Relaxed structures from a DFT study of interstitial H near the interface of pseudomorphic Si on Si0.75Ge0.25(001)

They can include metastable forms and reference structures, such as a clean host or a free molecule. Learned potentials proposed many of the starting structures, and made any amorphous part.

A periodic cell (Ge60HSi420, net moment 1 μB), relaxed in HSE06:
481
Lattice="12.287 12.287 0 -12.287 12.287 0 0 0 32.6992" pbc="T T T"
Si -0.618 1.878 0.695
Si 3.066 3.066 0.713
Ge -1.85 5.529 0.714
Si 1.846 6.749 0.708
Si -6.769 8.003 0.705
Si 5.519 8.004 0.708
Ge -3.083 9.223 0.713
Ge 9.203 9.224 0.715
Ge 0.634 10.407 0.69
Si -7.978 11.677 0.715
Si 4.303 11.678 0.72
Si -4.299 12.895 0.686
Si 7.984 12.896 0.689
Si -0.617 14.162 0.691
Si 3.063 15.351 0.711
Si -5.544 16.622 0.694
Si 6.739 16.619 0.689
Ge -1.848 17.816 0.714
Si 1.846 19.037 0.708
Ge 0.635 22.695 0.691
Si -6.125 6.17 2.044
Si 6.163 6.173 2.048
Ge 0.012 0.03 2.079
Si -1.218 3.671 2.098
Si 2.427 4.899 2.052
Si -2.446 7.38 2.112
Si 1.242 8.56 2.099
Si -7.386 9.832 2.078
Si 4.901 9.833 2.079
Si -3.739 11.084 2.078
Si 8.547 11.085 2.079
Ge 0.012 12.316 2.078
Si -8.594 13.517 2.071
Si 3.689 13.518 2.073
Ge -4.909 14.756 2.073
Ge 7.375 14.757 2.074
Si -1.217 15.956 2.096
Si 2.426 17.185 2.05
Si -2.446 19.667 2.112
Si 1.242 20.847 2.1
Si 0.607 4.318 3.442
Ge 4.288 5.551 3.421
Si -4.303 6.775 3.418
Si -9.219 9.223 3.448
Si 3.067 9.223 3.449
Si -5.556 10.451 3.443
Si 6.73 10.452 3.445
Si -10.405 12.905 3.449
Si -6.768 14.101 3.443
Si 5.517 14.102 3.444
Si 0.607 16.604 3.442
Ge 4.287 17.837 3.42
Si -4.302 19.064 3.42
Si -3.04 3.06 3.46
Si -0.598 7.969 3.459
Ge -1.886 11.678 3.48
Ge 10.4 11.678 3.481
Si 1.88 12.906 3.451
Si -3.038 15.347 3.459
Si -0.598 20.256 3.459
Ge 1.22 2.46 4.843
Ge -3.675 4.926 4.827
Si 0.005 6.136 4.83
Si 3.643 7.39 4.815
Si -4.925 8.597 4.761
Si 7.363 8.598 4.763
Si -1.212 9.8 4.801
Si -9.796 11.078 4.796
Si 2.49 11.079 4.797
Si -6.143 12.292 4.812
Si 6.143 12.292 4.813
Ge 1.219 14.747 4.845
Ge -3.675 17.213 4.827
Si 0.005 18.422 4.83
Si 3.643 19.676 4.814
Si -1.212 22.087 4.801
Si -2.478 13.545 4.869
Si 9.809 13.546 4.869
Ge -7.373 15.948 4.851
Ge 4.913 15.948 4.851
Si -0.647 1.844 6.237
Si -1.806 5.515 6.217
Si 1.839 6.744 6.19
Ge -6.756 7.957 6.169
Ge 5.531 7.957 6.17
Ge -3.067 9.163 6.167
Ge 0.626 10.465 6.188
Si -7.986 11.726 6.164
Si 4.301 11.726 6.165
Si -4.328 12.936 6.187
Si 7.959 12.936 6.188
Si -0.648 14.131 6.238
Si -5.517 16.579 6.229
Si 6.769 16.578 6.229
Si -1.806 17.802 6.218
Si 1.839 19.031 6.189
Ge -3.067 21.451 6.168
Ge 0.626 22.752 6.187
Si 3.058 3.078 6.251
Si 3.058 15.365 6.252
Si 1.22 8.576 7.537
Si 1.22 20.863 7.537
Si 0 0.03 7.599
Si -1.227 3.685 7.596
Si 2.452 4.923 7.58
Si -2.475 7.313 7.574
Ge -7.36 9.878 7.554
Ge 4.927 9.878 7.555
Ge -3.668 11.079 7.568
Ge 8.619 11.079 7.569
Si -0.001 12.317 7.6
Si -8.597 13.524 7.575
Si 3.69 13.524 7.576
Si -4.916 14.75 7.577
Si 7.371 14.75 7.577
Si -1.228 15.972 7.597
Si 2.452 17.209 7.58
Si -6.15 18.394 7.581
Si 6.137 18.393 7.58
Si -2.475 19.6 7.575
Si 0.621 4.304 8.948
Si 4.302 5.492 8.935
Si -4.31 6.705 8.919
Ge -0.624 7.987 8.949
Ge 3.034 9.227 8.947
Si -5.513 10.451 8.948
Si 6.775 10.451 8.948
Si -10.435 12.922 8.935
Si 1.85 12.923 8.937
Si -6.76 14.159 8.927
Si 5.528 14.158 8.927
Si -3.077 15.345 8.944
Si 9.211 15.344 8.943
Si 0.62 16.591 8.949
Si 4.302 17.779 8.935
Si -4.309 18.994 8.921
Ge -0.624 20.274 8.95
Ge 3.034 21.515 8.947
Si -1.814 11.683 8.971
Si 10.474 11.683 8.971
Si 1.268 2.474 10.294
Si -3.723 4.885 10.29
Si 0.028 6.13 10.322
Ge 3.693 7.333 10.346
Ge -4.904 8.578 10.312
Ge 7.384 8.58 10.314
Si -1.232 9.851 10.348
Si -9.89 11.088 10.31
Si 2.397 11.087 10.31
Ge -6.113 12.314 10.315
Ge 6.176 12.313 10.314
Si -2.465 13.509 10.305
Si 9.824 13.509 10.304
Si 1.266 14.762 10.296
Si -7.375 15.964 10.32
Si 4.912 15.964 10.32
Si -3.724 17.173 10.292
Si 0.027 18.417 10.323
Ge 3.693 19.62 10.346
Si -1.232 22.139 10.349
Ge -0.584 1.807 11.67
Si 3.074 3.081 11.688
Ge -1.871 5.556 11.662
Si 1.826 6.731 11.723
Si -6.736 7.941 11.724
Si 5.551 7.941 11.724
Si -3.065 9.241 11.704
Si 9.224 9.244 11.708
Si 0.613 10.433 11.696
Ge -8.028 11.684 11.691
Ge 4.261 11.682 11.689
Si -4.26 12.919 11.717
Si 8.029 12.918 11.715
Ge -0.588 14.096 11.673
Si 3.074 15.367 11.687
Si -5.538 16.58 11.682
Si 6.751 16.579 11.681
Ge -1.872 17.844 11.664
Si 1.826 19.018 11.722
Si 0.614 22.721 11.697
Si 1.252 8.6 13.043
Si -4.897 14.761 13.046
Si 7.394 14.76 13.043
Si 1.252 20.887 13.042
Ge -1.223 3.687 13.091
Si 2.472 4.907 13.069
Si -2.5 7.403 13.058
Ge -7.362 9.798 13.103
Ge 4.926 9.798 13.103
Si -3.68 11.066 13.068
Si 8.611 11.07 13.073
Si 0.011 12.239 13.08
Si -8.644 13.537 13.068
Si 3.645 13.535 13.064
Ge -1.229 15.976 13.096
Si 2.472 17.193 13.068
Si -6.135 18.401 13.078
Si 6.153 18.401 13.077
Si -2.5 19.691 13.06
Si 0.013 24.528 13.082
Si 0.656 4.292 14.433
Si 4.304 5.525 14.438
Si -4.307 6.761 14.436
Ge -0.626 8.014 14.419
Si -1.84 11.651 14.42
Si 10.452 11.658 14.427
Si -10.442 12.86 14.429
Si 1.846 12.856 14.424
Ge -6.76 14.131 14.438
Ge 5.53 14.127 14.432
Si -3.111 15.385 14.448
Si 9.185 15.382 14.441
Si 0.656 16.578 14.432
Si 4.305 17.811 14.435
Si -4.308 19.048 14.438
Ge -0.624 20.302 14.42
Si 3.048 9.185 14.463
Si 6.798 10.449 14.461
Si -5.492 10.45 14.461
Si 3.047 21.472 14.463
Ge 1.243 2.434 15.82
Si -3.685 4.926 15.796
Ge 0.021 6.124 15.829
Si 3.695 7.358 15.807
Si -4.905 8.599 15.803
Si 7.384 8.598 15.805
Si -1.241 9.857 15.823
Si -9.833 11.038 15.803
Si 2.455 11.037 15.801
Si -6.148 12.259 15.825
Si 6.144 12.259 15.823
Ge -2.487 13.504 15.799
Ge 9.812 13.514 15.809
Ge 1.242 14.716 15.813
Si -7.369 16 15.824
Si 4.922 15.996 15.816
Si -3.697 17.218 15.809
Ge 0.02 18.409 15.829
Si 3.694 19.644 15.805
Si -1.238 22.145 15.825
Si 6.776 16.586 17.149
Si -0.621 1.841 17.208
Si -1.865 5.512 17.185
Si 1.884 6.759 17.198
Si -6.751 7.985 17.154
Si 5.537 7.988 17.156
Si -3.074 9.211 17.169
Si 0.613 10.446 17.164
Si -7.997 11.656 17.165
Si 4.293 11.656 17.16
Si -4.337 12.882 17.197
Si 7.956 12.88 17.194
Si -0.629 14.108 17.187
Si -9.181 15.365 17.193
Si 3.109 15.358 17.183
Si -5.527 16.599 17.171
Si -1.865 17.795 17.185
Si 1.885 19.042 17.196
Si -3.069 21.496 17.171
Si 0.613 22.738 17.169
Si -1.236 3.685 18.543
Si 2.47 4.912 18.543
Si -6.117 6.136 18.494
Si 6.147 6.151 18.524
Si -2.456 7.37 18.524
Si 1.236 8.605 18.523
Si -7.376 9.82 18.522
Si 4.915 9.822 18.519
Si -3.696 11.044 18.534
Si 8.597 11.044 18.534
Si -0.002 12.274 18.531
Si -8.592 13.507 18.526
Si 3.698 13.503 18.522
Si -4.924 14.747 18.526
Si 7.37 14.744 18.52
Si -1.249 15.942 18.515
Si 2.472 17.189 18.532
Si -2.453 19.655 18.527
Si 1.236 20.891 18.52
Si 0 24.568 18.539
Si 0.606 16.546 19.841
Si 4.341 17.79 19.846
Si 0.615 4.305 19.882
Si 4.311 5.53 19.886
Si -4.3 6.759 19.875
Si -0.61 7.985 19.872
Si 3.075 9.213 19.877
Si -5.539 10.435 19.883
Si 6.755 10.432 19.88
Si -1.848 11.663 19.879
Si 10.441 11.667 19.884
Si -10.442 12.905 19.881
Si 1.848 12.891 19.871
Si -6.758 14.127 19.884
Si 5.537 14.118 19.877
Si -3.08 15.348 19.882
Si 9.207 15.354 19.884
Si -4.297 19.046 19.88
Si -0.604 20.273 19.874
Si 3.067 21.503 19.881
Si 1.227 2.464 21.233
Si -3.689 4.916 21.228
Si 0.001 6.148 21.231
Si 3.687 7.372 21.233
Si -4.92 8.597 21.234
Si 7.371 8.595 21.235
Si -1.231 9.824 21.229
Si -9.824 11.064 21.236
Si 2.462 11.052 21.229
Si -6.143 12.285 21.232
Si 6.15 12.277 21.23
Si -2.462 13.507 21.23
Si 9.826 13.515 21.234
Si 1.23 14.729 21.223
Si -7.37 15.972 21.235
Si 4.925 15.96 21.227
Si -3.687 17.199 21.23
Si -0.03 18.374 21.166
Si 3.746 19.635 21.168
Si -1.233 22.111 21.235
Si 1.96 18.697 22.333
Si -0.63 1.887 22.583
Si 3.07 3.079 22.583
Si -1.85 5.548 22.579
Si 1.843 6.762 22.583
Si -6.761 7.983 22.59
Si 5.532 7.976 22.586
Si -3.077 9.22 22.582
Si 9.211 9.219 22.587
Si 0.614 10.442 22.578
Si 4.311 11.645 22.578
Si -7.987 11.684 22.587
Si -4.302 12.898 22.585
Si 7.986 12.898 22.585
Si -0.615 14.122 22.576
Si 3.091 15.299 22.57
Si -5.526 16.583 22.585
Si 6.76 16.582 22.581
Si -1.841 17.812 22.584
Si 0.58 22.832 22.575
H 1.537 19.969 23.261
Si -0.022 0.064 23.944
Si -1.24 3.718 23.937
Si 2.455 4.92 23.935
Si -2.463 7.382 23.934
Si 1.227 8.604 23.933
Si -7.376 9.837 23.93
Si 4.92 9.814 23.935
Si -3.689 11.06 23.937
Si 8.599 11.062 23.941
Si -0.001 12.284 23.931
Si -8.604 13.527 23.937
Si 3.699 13.474 23.93
Si -4.914 14.742 23.934
Si 7.373 14.742 23.934
Si -1.229 15.966 23.928
Si 2.489 17.104 23.938
Si -6.141 18.425 23.936
Si 6.145 18.426 23.932
Si -2.458 19.662 23.929
Si 1.109 21.246 24.188
Si -3.076 3.079 25.286
Si 0.611 4.313 25.287
Si 4.299 5.531 25.285
Si -4.303 6.761 25.285
Si -0.618 7.992 25.285
Si 3.07 9.218 25.283
Si -9.185 9.279 25.349
Si -5.534 10.448 25.287
Si 6.756 10.444 25.288
Si -1.844 11.675 25.286
Si 10.436 11.688 25.294
Si -10.447 12.922 25.291
Si 1.843 12.9 25.281
Si -6.759 14.135 25.286
Si 5.528 14.126 25.282
Si -3.071 15.358 25.284
Si 0.609 16.589 25.279
Si 4.302 17.818 25.279
Si -4.299 19.046 25.286
Si -0.677 20.303 25.35
Si 1.227 2.475 26.642
Si -3.693 4.917 26.638
Si -0.005 6.152 26.64
Si 3.683 7.375 26.633
Si -4.919 8.603 26.633
Si 7.372 8.603 26.639
Si -1.231 9.834 26.637
Si 2.456 11.062 26.634
Si -6.147 12.293 26.639
Si 6.14 12.288 26.637
Si -2.456 13.519 26.639
Si 9.822 13.528 26.645
Si 1.229 14.748 26.632
Si -7.373 15.977 26.636
Si 4.912 15.973 26.631
Si -3.686 17.201 26.635
Si 0.004 18.436 26.636
Si 3.677 19.662 26.631
Si -9.823 11.107 26.675
Si -1.26 22.148 26.678
Si -0.615 1.854 27.993
Si 3.074 3.085 27.992
Si -1.849 5.53 27.987
Si 1.841 6.767 27.987
Si -6.764 7.99 27.978
Si 5.526 7.987 27.981
Si -3.076 9.221 27.986
Si 9.188 9.236 28.017
Si 0.615 10.448 27.985
Si -7.979 11.707 28.017
Si 4.295 11.678 27.988
Si -4.304 12.906 27.987
Si 7.976 12.909 27.992
Si -0.612 14.137 27.988
Si 3.071 15.365 27.983
Si -5.532 16.589 27.988
Si 6.749 16.589 27.987
Si -1.845 17.819 27.984
Si 1.841 19.055 27.989
Si 0.612 22.745 27.996
Si 0.002 0.012 29.345
Si -1.232 3.693 29.348
Si 2.458 4.927 29.338
Si 6.134 6.145 29.335
Si -2.466 7.373 29.332
Si 1.23 8.609 29.338
Si -7.372 9.834 29.331
Si 4.914 9.83 29.331
Si -3.689 11.065 29.338
Si 0.004 12.293 29.335
Si 3.683 13.524 29.339
Si -4.921 14.747 29.341
Si 7.36 14.748 29.343
Si -1.229 15.98 29.343
Si 2.458 17.209 29.334
Si 6.13 18.433 29.333
Si -2.466 19.662 29.335
Si 1.23 20.9 29.34
Si 8.582 11.078 29.36
Si -8.597 13.544 29.361
Si 0.62 4.31 30.69
Si 4.295 5.537 30.698
Si -4.315 6.763 30.679
Si -0.619 7.985 30.674
Si -9.206 9.216 30.688
Si 3.08 9.215 30.687
Si -5.535 10.449 30.686
Si 6.74 10.454 30.698
Si -1.841 11.684 30.682
Si 10.443 11.689 30.69
Si -10.443 12.912 30.698
Si 1.844 12.907 30.691
Si -6.757 14.146 30.712
Si 5.52 14.137 30.702
Si -3.078 15.36 30.689
Si 9.205 15.359 30.691
Si 0.621 16.596 30.688
Si 4.292 17.823 30.696
Si -4.313 19.049 30.682
Si -0.618 20.274 30.676
Si 1.229 2.468 32.047
Si -3.718 4.916 32.025
Si 0.018 6.159 32.033
Si -4.947 8.598 32.029
Si 7.339 8.598 32.031
Si -1.234 9.829 32.007
Si -9.79 11.068 32.029
Si 2.496 11.067 32.028
Si -6.145 12.289 32.047
Si -2.455 13.52 32.045
Si 1.23 14.752 32.042
Si -3.715 17.203 32.026
Si 0.019 18.446 32.033
Si -1.234 22.118 32.009
Si 3.683 7.378 32.056
Si 6.133 12.292 32.054
Si 9.829 13.524 32.052
Si -7.384 15.987 32.06
Si 4.898 15.98 32.053
Si 3.681 19.664 32.055

A periodic cell (Ge60HSi420, charge -1), relaxed in HSE06:
481
Lattice="12.287 12.287 0 -12.287 12.287 0 0 0 32.6992" pbc="T T T"
Si -0.617 1.872 0.688
Ge -1.847 5.525 0.714
Si 1.846 6.746 0.706
Si -6.769 8 0.703
Si 5.52 8.001 0.705
Ge -3.084 9.219 0.711
Ge 9.205 9.22 0.71
Ge 0.634 10.404 0.688
Si -7.98 11.672 0.71
Si 4.309 11.673 0.713
Si -4.302 12.889 0.684
Si 7.987 12.891 0.683
Si -0.618 14.158 0.69
Si -9.223 15.347 0.707
Si 3.063 15.347 0.71
Si -5.548 16.615 0.685
Si 6.739 16.615 0.687
Ge -1.849 17.812 0.711
Si 1.845 19.033 0.705
Ge 0.635 22.691 0.685
Si 2.427 4.895 2.048
Si -6.125 6.167 2.042
Si 6.163 6.167 2.042
Si 2.426 17.182 2.049
Ge 0.013 0.026 2.075
Si -1.216 3.666 2.095
Si -2.446 7.377 2.11
Si 1.242 8.557 2.098
Si -7.387 9.829 2.075
Si 4.902 9.83 2.077
Si -3.74 11.08 2.077
Si 8.548 11.081 2.076
Ge 0.012 12.313 2.077
Si -8.595 13.513 2.067
Si 3.692 13.513 2.069
Ge -4.911 14.753 2.07
Ge 7.377 14.753 2.071
Si -1.217 15.953 2.094
Si -2.446 19.664 2.109
Si 1.242 20.844 2.096
Si 0.608 4.315 3.44
Ge 4.287 5.548 3.418
Si -4.303 6.774 3.417
Si -9.22 9.221 3.446
Si 3.068 9.221 3.447
Si -5.558 10.449 3.442
Si 6.731 10.45 3.443
Si -10.405 12.903 3.447
Si 1.882 12.903 3.448
Si -6.769 14.099 3.441
Si 5.519 14.099 3.442
Si 0.607 16.603 3.44
Ge 4.286 17.835 3.418
Si -4.303 19.061 3.417
Si -3.038 3.058 3.458
Si -0.598 7.967 3.458
Ge -1.887 11.676 3.479
Ge 10.401 11.677 3.478
Si -3.039 15.344 3.458
Si -0.598 20.254 3.457
Ge 1.221 2.457 4.842
Ge -3.675 4.924 4.826
Si 0.005 6.134 4.829
Si 3.644 7.388 4.813
Si -4.925 8.596 4.76
Si 7.363 8.596 4.76
Si -1.212 9.799 4.801
Si -9.796 11.077 4.795
Si 2.491 11.077 4.796
Si -6.144 12.29 4.811
Si 6.144 12.291 4.812
Ge 1.22 14.745 4.842
Ge -7.373 15.946 4.849
Ge 4.914 15.946 4.85
Ge -3.675 17.211 4.826
Si 0.005 18.421 4.829
Si 3.643 19.675 4.813
Si -1.211 22.086 4.8
Si -2.478 13.544 4.868
Si 9.809 13.544 4.868
Si -0.647 1.844 6.237
Si -1.806 5.515 6.217
Si 1.84 6.744 6.189
Ge -6.757 7.957 6.169
Ge 5.531 7.957 6.169
Ge -3.068 9.163 6.167
Ge 0.626 10.465 6.187
Si -7.987 11.725 6.165
Si 4.301 11.726 6.165
Si -4.329 12.936 6.187
Si 7.959 12.936 6.187
Si -0.647 14.131 6.237
Si -5.517 16.578 6.228
Si 6.77 16.578 6.229
Si -1.807 17.802 6.217
Si 1.839 19.031 6.189
Ge -3.067 21.451 6.167
Ge 0.626 22.752 6.187
Si 3.059 3.077 6.251
Si 3.058 15.365 6.251
Si 1.221 8.577 7.537
Si 1.22 20.864 7.538
Si 0 0.03 7.6
Si -1.227 3.685 7.596
Si 2.453 4.923 7.58
Si -2.474 7.313 7.575
Ge -7.36 9.878 7.555
Ge 4.928 9.878 7.555
Ge -3.668 11.079 7.569
Ge 8.62 11.079 7.569
Si -0.001 12.317 7.6
Si -8.597 13.524 7.577
Si 3.69 13.525 7.576
Si -4.916 14.75 7.577
Si 7.371 14.75 7.577
Si -1.227 15.972 7.596
Si 2.452 17.21 7.58
Si -6.149 18.394 7.581
Si 6.137 18.394 7.581
Si -2.474 19.601 7.575
Si 0.621 4.305 8.949
Si 4.302 5.493 8.936
Si -4.309 6.708 8.922
Ge 3.034 9.229 8.948
Si -5.513 10.452 8.95
Si 6.774 10.453 8.949
Si -10.437 12.924 8.938
Si 1.85 12.925 8.938
Si -6.759 14.16 8.928
Si 5.528 14.16 8.928
Si -3.077 15.346 8.944
Si 9.211 15.346 8.945
Si 0.62 16.593 8.949
Si 4.301 17.781 8.936
Si -4.309 18.996 8.922
Ge 3.033 21.516 8.949
Ge -0.624 7.988 8.95
Si -1.814 11.684 8.972
Si 10.474 11.685 8.973
Ge -0.624 20.276 8.951
Si 1.267 2.477 10.298
Si -3.723 4.887 10.293
Si 0.029 6.131 10.323
Ge 3.695 7.335 10.348
Ge -4.903 8.581 10.315
Ge 7.385 8.583 10.315
Si -9.89 11.09 10.313
Si 2.398 11.09 10.312
Ge -6.113 12.316 10.317
Ge 6.175 12.316 10.317
Si -2.464 13.511 10.306
Si 9.823 13.512 10.307
Si 1.266 14.764 10.297
Si -7.374 15.966 10.322
Si 4.912 15.966 10.321
Si -3.722 17.175 10.293
Si 0.027 18.419 10.325
Ge 3.693 19.622 10.348
Si -1.231 9.854 10.35
Si -1.231 22.142 10.352
Ge -0.587 1.813 11.677
Si 3.074 3.084 11.69
Ge -1.87 5.559 11.664
Si 1.827 6.734 11.724
Si -6.736 7.945 11.727
Si 5.552 7.946 11.726
Si -3.063 9.247 11.709
Si 9.224 9.248 11.711
Si 0.614 10.438 11.7
Ge -8.028 11.687 11.694
Ge 4.26 11.687 11.694
Si -4.259 12.923 11.719
Si 8.028 12.922 11.72
Ge -0.588 14.1 11.676
Si 3.073 15.371 11.69
Si -5.537 16.584 11.684
Si 6.749 16.583 11.683
Ge -1.872 17.848 11.666
Si 1.826 19.022 11.725
Si 0.614 22.725 11.701
Si 1.253 8.604 13.045
Si -4.895 14.766 13.048
Si 7.39 14.765 13.048
Si 1.251 20.891 13.047
Ge -1.228 3.693 13.1
Si 2.472 4.91 13.072
Si -2.498 7.406 13.06
Ge -7.362 9.802 13.107
Ge 4.928 9.803 13.107
Si -3.677 11.074 13.074
Si 8.611 11.074 13.077
Si 0.012 12.245 13.085
Si -8.644 13.541 13.071
Si 3.644 13.541 13.07
Ge -1.229 15.98 13.098
Si 2.471 17.197 13.071
Si -6.132 18.407 13.08
Si 6.152 18.404 13.08
Si -2.499 19.696 13.063
Si 0.012 24.532 13.087
Si 0.657 4.296 14.437
Si 4.306 5.533 14.437
Si -4.305 6.764 14.437
Ge -0.624 8.019 14.423
Si -1.836 11.663 14.43
Si 10.451 11.662 14.433
Si -10.441 12.864 14.434
Si 1.846 12.864 14.431
Ge -6.758 14.136 14.439
Ge 5.528 14.134 14.44
Si 0.654 16.583 14.435
Si 4.303 17.817 14.44
Si -4.306 19.054 14.442
Ge -0.625 20.308 14.426
Si 3.049 9.189 14.466
Si -5.49 10.455 14.463
Si 6.798 10.454 14.467
Si -3.11 15.392 14.453
Si 9.175 15.389 14.452
Si 3.047 21.477 14.468
Ge 1.242 2.439 15.826
Si -3.696 4.935 15.811
Ge 0.021 6.128 15.834
Si 3.695 7.363 15.811
Si -4.901 8.601 15.802
Si 7.388 8.605 15.812
Si -1.238 9.863 15.827
Si -9.834 11.043 15.809
Si 2.457 11.043 15.806
Si -6.145 12.265 15.826
Si 6.146 12.264 15.83
Ge -2.479 13.519 15.813
Ge 9.806 13.52 15.815
Ge 1.243 14.726 15.823
Si -7.365 16.01 15.822
Si 4.918 16.004 15.825
Si -3.692 17.226 15.814
Ge 0.019 18.414 15.833
Si 3.692 19.649 15.812
Si -1.239 22.151 15.833
Si -0.626 1.843 17.211
Si -1.866 5.516 17.189
Si 1.884 6.764 17.203
Si -6.746 7.991 17.152
Si 5.538 7.993 17.16
Si -3.071 9.216 17.171
Si 0.615 10.454 17.17
Si -7.994 11.663 17.166
Si 4.295 11.66 17.167
Si -4.335 12.889 17.199
Si 7.956 12.882 17.206
Si -0.623 14.132 17.208
Si -9.175 15.375 17.189
Si 3.107 15.37 17.196
Si -5.525 16.606 17.173
Si 6.759 16.602 17.172
Si -1.865 17.811 17.195
Si 1.879 19.052 17.203
Si -3.069 21.503 17.183
Si 0.613 22.742 17.176
Si -1.239 3.687 18.546
Si 2.469 4.915 18.547
Si -6.144 6.154 18.524
Si 6.15 6.157 18.528
Si -2.458 7.374 18.527
Si 1.236 8.611 18.527
Si -7.366 9.822 18.514
Si 4.919 9.827 18.526
Si -3.694 11.049 18.535
Si 0.001 12.285 18.538
Si 12.274 12.284 18.542
Si -8.586 13.52 18.52
Si 3.698 13.51 18.527
Si -4.923 14.754 18.528
Si 7.364 14.751 18.525
Si -1.237 15.975 18.543
Si 2.468 17.202 18.545
Si -2.44 19.669 18.544
Si 1.223 20.892 18.53
Si 8.612 11.052 18.552
Si 0.614 4.301 19.886
Si 4.312 5.534 19.888
Si -4.303 6.765 19.88
Si -0.611 7.987 19.875
Si -9.21 9.215 19.856
Si 3.077 9.219 19.882
Si -5.535 10.445 19.884
Si 6.761 10.435 19.886
Si 10.46 11.634 19.918
Si -1.846 11.669 19.881
Si -10.441 12.913 19.854
Si 1.849 12.905 19.879
Si -6.753 14.128 19.886
Si 5.532 14.129 19.885
Si -3.079 15.357 19.886
Si 9.204 15.353 19.886
Si 0.612 16.593 19.883
Si 4.308 17.824 19.891
Si -4.295 19.056 19.883
Si -0.616 20.312 19.91
Si 1.225 2.454 21.232
Si -3.691 4.917 21.23
Si -0.001 6.147 21.231
Si 3.688 7.375 21.235
Si -4.922 8.603 21.234
Si 7.386 8.604 21.247
Si -1.231 9.827 21.23
Si -9.789 11.076 21.171
Si 2.462 11.062 21.232
Si -6.138 12.289 21.242
Si 6.149 12.284 21.233
Si -2.455 13.515 21.233
Si 9.824 13.505 21.223
Si 1.233 14.748 21.23
Si -7.372 15.972 21.234
Si 4.918 15.974 21.234
Si -3.689 17.206 21.232
Si -0.003 18.438 21.222
Si 3.681 19.667 21.234
Si -1.106 22.154 21.332
Si -0.637 1.862 22.577
Si 3.069 3.074 22.582
Si -1.849 5.54 22.581
Si 1.841 6.761 22.583
Si -6.761 7.989 22.587
Si 5.533 7.986 22.583
Si -3.077 9.22 22.582
Si 0.614 10.446 22.579
Si -7.997 11.673 22.575
Si 4.305 11.67 22.583
Si -4.294 12.902 22.581
Si 7.99 12.894 22.586
Si -0.611 14.133 22.58
Si 3.077 15.353 22.584
Si -5.529 16.586 22.584
Si 6.759 16.587 22.587
Si -1.842 17.82 22.579
Si 1.838 19.02 22.58
Si -3.033 21.513 22.562
Si 0.885 22.823 22.782
H -10.085 10.977 23.772
Si -1.235 3.701 23.931
Si 2.449 4.916 23.932
Si 6.137 6.14 23.934
Si -2.465 7.379 23.932
Si 1.224 8.604 23.932
Si -7.387 9.833 23.927
Si 4.913 9.825 23.933
Si 8.597 11.044 23.93
Si -3.69 11.062 23.936
Si -0.002 12.289 23.932
Si -8.614 13.512 23.925
Si 3.689 13.51 23.932
Si -4.916 14.741 23.933
Si 7.374 14.74 23.932
Si -1.229 15.976 23.931
Si 2.463 17.191 23.933
Si 6.138 18.43 23.933
Si -2.469 19.662 23.926
Si -0.043 0.054 23.956
Si 1.226 20.823 23.958
Si -3.073 3.071 25.284
Si 0.61 4.303 25.288
Si 4.294 5.526 25.281
Si -4.305 6.758 25.284
Si -0.62 7.99 25.284
Si 3.068 9.216 25.281
Si -5.54 10.44 25.276
Si 6.755 10.439 25.281
Si -1.846 11.675 25.285
Si 10.42 11.681 25.289
Si -10.457 12.898 25.272
Si 1.842 12.903 25.282
Si -6.769 14.129 25.273
Si 5.53 14.126 25.283
Si -3.073 15.358 25.281
Si 0.614 16.589 25.283
Si 4.299 17.816 25.288
Si -4.304 19.041 25.279
Si -0.631 20.253 25.286
Si 3.058 21.506 25.272
Si 1.235 2.459 26.633
Si -3.692 4.912 26.634
Si -0.005 6.146 26.634
Si 3.682 7.372 26.629
Si -4.919 8.602 26.632
Si 7.373 8.597 26.631
Si -1.232 9.833 26.635
Si -9.84 11.06 26.62
Si 2.456 11.06 26.632
Si -6.156 12.285 26.628
Si 6.142 12.283 26.633
Si -2.461 13.517 26.637
Si 9.823 13.52 26.646
Si 1.227 14.746 26.634
Si -7.377 15.969 26.631
Si 4.914 15.97 26.63
Si -3.69 17.198 26.634
Si -0.006 18.425 26.644
Si 3.69 19.669 26.629
Si -1.227 22.117 26.626
Si -0.611 1.851 27.985
Si 3.068 3.08 27.987
Si -1.849 5.526 27.984
Si 1.841 6.761 27.983
Si -6.758 7.977 27.983
Si 5.528 7.982 27.977
Si -3.077 9.217 27.984
Si 9.217 9.217 27.979
Si 0.614 10.446 27.983
Si -8.002 11.671 27.98
Si 4.298 11.674 27.985
Si -4.313 12.9 27.979
Si 7.978 12.904 27.99
Si -0.616 14.132 27.987
Si 3.072 15.36 27.984
Si -5.536 16.583 27.982
Si 6.752 16.583 27.987
Si -1.849 17.806 27.989
Si 1.848 19.047 27.979
Si 0.616 22.733 27.98
Si 0.002 0.002 29.329
Si -1.232 3.687 29.343
Si 2.46 4.922 29.336
Si 6.133 6.139 29.331
Si -2.466 7.369 29.33
Si 1.231 8.605 29.334
Si -7.372 9.825 29.322
Si 4.916 9.824 29.326
Si -3.692 11.062 29.334
Si 8.599 11.059 29.335
Si 0.003 12.288 29.334
Si -8.604 13.52 29.334
Si 3.684 13.519 29.338
Si -4.925 14.739 29.336
Si 7.361 14.742 29.342
Si -1.233 15.97 29.347
Si 2.457 17.206 29.332
Si 6.137 18.426 29.336
Si -2.464 19.655 29.328
Si 1.23 20.889 29.329
Si 0.62 4.305 30.686
Si 4.295 5.534 30.696
Si -4.312 6.756 30.681
Si -0.618 7.981 30.672
Si -9.207 9.21 30.68
Si 3.081 9.21 30.684
Si -5.538 10.445 30.681
Si 6.752 10.445 30.682
Si -1.843 11.68 30.679
Si 10.447 11.681 30.678
Si -10.444 12.902 30.685
Si 1.843 12.902 30.689
Si -6.767 14.13 30.695
Si 5.521 14.132 30.7
Si -3.083 15.351 30.689
Si 9.207 15.355 30.689
Si 0.62 16.59 30.687
Si 4.293 17.817 30.694
Si -4.313 19.045 30.676
Si -0.616 20.267 30.67
Si 1.23 2.46 32.038
Si -3.715 4.911 32.026
Si 0.019 6.155 32.031
Si -4.948 8.594 32.026
Si 7.34 8.593 32.026
Si -1.234 9.825 32.004
Si -9.791 11.062 32.021
Si 2.497 11.062 32.025
Si -6.147 12.283 32.042
Si 6.141 12.283 32.044
Si -2.457 13.514 32.046
Si 9.831 13.516 32.044
Si 1.229 14.747 32.041
Si -7.387 15.975 32.048
Si -3.716 17.198 32.021
Si 0.018 18.441 32.029
Si -1.233 22.112 32.002
Si 3.684 7.374 32.054
Si 4.898 15.975 32.052
Si 3.682 19.66 32.05
